Calculated properties

With DFT (PBE), we obtain for HgMnS2 in P3m1 (remark: not the ground state; doubtful: it includes the strain energy of another functional's geometry) an enthalpy of formation of -0.32 eV/atom.
With WC, we obtain for Nb2O8TiV in C2/m (remark: doubtful: it includes the strain energy of another functional's geometry) an enthalpy of formation of -2.72 eV/atom.
When GeO2 (P3121) is measured, the formation enthalpy is -132.6 kcal/mol, or -1.917 eV/atom (hexagonal). With DFT (r2SCAN), we obtain for quartz-type germanium oxide (remark: doubtful: it includes the strain energy of another functional's geometry) an enthalpy of formation of -1.73 eV/atom.
Calculations on BeDyFe12 in Fm-3c with DFT (PBE) yield an enthalpy of formation of 0.02 eV/atom.